Computed values

PtCu2Fe [P4/mmm, No. 123] | DFT-LDA (remark: doubtful: it includes the strain energy of another functional's geometry) | Fe3Pt–Cu3Pt mixing energy (Pm-3m endmembers as reference) 98.31 meV atom⁻¹
Pt2Cu5Fe [I4/mmm, No. 139] | r2SCAN meta-GGA (remark: not the ground state; doubtful: the cell and its end members may not have kept one structure) | Fe3Pt–Cu3Pt mixing energy (Pm-3m endmembers as reference) 24.51 meV atom⁻¹